Crystal; Space group; Case; Functional; Remark; Result; measured
PbCdS₂; R3̄m; (101̄0) face, 4.6 Å film; PBEsol; -; VBM depth below vacuum 5.22 eV; -
cubic potassium hexafluorosilicate; Fm3̄m; Cs(K) defect, 1 in 8; RPBE; -; energy of substitution 0.08 eV; -
Hg₃Al₂S₆; R3; Mg(Al) defect (site 1 of 2), 1 in 6; PBEsol; -; energy of substitution 0.62 eV; -
3C-gallium phosphide; -; (110) face, 3.9 Å film; HSE06@PBE; -; calculated band gap 2.63 eV; bulk GaP (zincblende, F-43m): band gap = 2.25 eV (indirect)
GaS; -; Cd substituting for Ga in a sheet, 1 in 18; PW91; doubtful; electron affinity 5.73 eV; -
InGaAl2As2Sb2; Fmm2; -; PET-OMAD-S (machine-learned potential); -; volume per atom 27.0 Å3/atom; -
Sr2AlTaO6; C2/m; Si substituting for Al, 1 in 4; PBEsol; -; "a-axis lattice constant 9.493 Å; length of lattice vector b 5.475 Å; unit-cell edge length c 5.475 Å; mean dopant-site bond length (CN = 6) 1.819 Å; lattice volume change on a per-atom basis -1.173 %"; -
delta-Ni2Al3; P-3m1; -; PBEsol; -; volume per atom 13.5 Å3/atom; -
1T-hafnium diselenide; -; nanosheet, 2 layers; LAK; -; VBM depth below vacuum 5.84 eV; -
InCu₃O₂; R3̄m; Hg(In) defect, 1 in 4; PBEsol; doubtful; lattice volume change on a per-atom basis 0.537 %; -
Ba2N; R-3m; (11-20) surface, 5.9 Å film; r2SCAN; -; surface energy 0.38 J m⁻²; -
Pt3NiAl4; R3; neutral Ni vacancy, 32-atom cell; r2SCAN; doubtful; density of states N(E) averaged over approximately EF ± 0.4 eV 0.195 states/eV per atom; -
In6PN5; P31m; (10-10) surface, 16.4 Å film; PBEsol; -; "mean nearest-neighbour (NN) spacing 2.162 Å; distance between the top and bottom atomic planes of the slab 14.78 Å; smallest interatomic separation 2.050 Å"; -
NbSiC₂; R3m; Al(Si) defect, 25% Al; PBEsol; -; density of states N(E) averaged over approximately EF ± 0.4 eV 0.354 states/eV per atom; -
w-BN; P63mc; (11-20) surface, 10.2 Å film; PET-OMAD-S (machine-learned potential); -; surface energy 2.49 J m⁻²; -
cesium calcium bromide (CsCaBr₃); P6₃/mmc; (101̄0) face, 20.0 Å film; RPBE; -; VBM depth below vacuum 5.98 eV; -